| Compound | System | Method | Remark | Result |
|---|---|---|---|---|
| isolated system of one neutral aluminum atom and one neutral silicon atom | lowest-energy electronic solution found, vs. two non-interacting atoms | scalar-relativistic CCSD(T) | not checked against measurements | interatomic potential energy U(r) at r = 0.125 Å 9382.9 eV; interatomic potential energy U(r) at r = 0.15 Å 6916.6 eV; interatomic potential energy U(r) at r = 0.2 Å 4070.9 eV; interatomic potential energy U(r) at r = 0.25 Å 2560.7 eV; interatomic potential energy U(r) at r = 0.3 Å 1704.8 eV; interatomic potential energy U(r) at r = 0.35 Å 1197.1 eV |
| isolated system of one neutral manganese atom and one neutral copper atom | lowest-energy electronic solution found, vs. two non-interacting atoms | scalar-relativistic Hartree-Fock | not checked against measurements | interatomic potential energy U(r) at r = 0.25 Å 7805.5 eV; interatomic potential energy U(r) at r = 0.3 Å 5046.7 eV; interatomic potential energy U(r) at r = 0.35 Å 3445.6 eV; interatomic potential energy U(r) at r = 0.4 Å 2437.8 eV; interatomic potential energy U(r) at r = 0.45 Å 1674.2 eV; interatomic potential energy U(r) at r = 0.5 Å 1169.5 eV |
| isolated system of one neutral zirconium atom and one neutral palladium atom | lowest-energy electronic solution found, vs. two non-interacting atoms | scalar-relativistic ωB97M-V | not checked against measurements | interatomic potential energy U(r) at r = 0.7 Å 904.5 eV; interatomic potential energy U(r) at r = 0.8 Å 536.2 eV; interatomic potential energy U(r) at r = 0.9 Å 316.7 eV; interatomic potential energy U(r) at r = 1 Å 190.3 eV; interatomic potential energy U(r) at r = 1.1 Å 116.5 eV; interatomic potential energy U(r) at r = 1.2 Å 72.02 eV |
| isolated system of one neutral nitrogen atom and one neutral selenium atom | lowest-energy electronic solution found, vs. two non-interacting atoms | scalar-relativistic LDA | not checked against measurements | interatomic potential energy U(r) at r = 0.9 Å 59.63 eV; interatomic potential energy U(r) at r = 1 Å 32.09 eV; interatomic potential energy U(r) at r = 1.1 Å 15.31 eV; interatomic potential energy U(r) at r = 1.2 Å 5.389 eV; interatomic potential energy U(r) at r = 1.3 Å -0.278 eV; interatomic potential energy U(r) at r = 1.4 Å -3.336 eV |
| isolated system of one neutral titanium atom and one neutral bismuth atom | lowest-energy electronic solution found, vs. two non-interacting atoms | scalar-relativistic r2SCAN | not checked against measurements | interatomic potential energy U(r) at r = 0.7 Å 783.9 eV; interatomic potential energy U(r) at r = 0.8 Å 476.2 eV; interatomic potential energy U(r) at r = 0.9 Å 303.4 eV; interatomic potential energy U(r) at r = 1 Å 200.2 eV |
| isolated system of one neutral zinc atom and one neutral lead atom | lowest-energy electronic solution found, vs. two non-interacting atoms | scalar-relativistic PBE0 | not checked against measurements; lacks spin-orbit coupling, which matters here | interatomic potential energy U(r) at r = 1.1 Å 131.5 eV; interatomic potential energy U(r) at r = 1.2 Å 83.43 eV; interatomic potential energy U(r) at r = 1.3 Å 53.39 eV; interatomic potential energy U(r) at r = 1.4 Å 34.42 eV; interatomic potential energy U(r) at r = 1.5 Å 22.25 eV; interatomic potential energy U(r) at r = 1.6 Å 14.35 eV |
| isolated system of one neutral vanadium atom and one neutral iodine atom | lowest-energy electronic solution found, vs. two non-interacting atoms | scalar-relativistic LDA | not checked against measurements | interatomic potential energy U(r) at r = 0.3 Å 7788.1 eV; interatomic potential energy U(r) at r = 0.35 Å 5258.3 eV; interatomic potential energy U(r) at r = 0.4 Å 3696.6 eV; interatomic potential energy U(r) at r = 0.45 Å 2684.7 eV; interatomic potential energy U(r) at r = 0.5 Å 1973.8 eV; interatomic potential energy U(r) at r = 0.6 Å 1077.2 eV |
| isolated system of one neutral arsenic atom and one neutral mercury atom | lowest-energy electronic solution found, vs. two non-interacting atoms | scalar-relativistic ωB97M-V | not checked against measurements | interatomic potential energy U(r) at r = 0.8 Å 572.5 eV; interatomic potential energy U(r) at r = 0.9 Å 354.4 eV; interatomic potential energy U(r) at r = 1 Å 221.6 eV; interatomic potential energy U(r) at r = 1.1 Å 138.9 eV; interatomic potential energy U(r) at r = 1.2 Å 87.95 eV; interatomic potential energy U(r) at r = 1.3 Å 56.28 eV |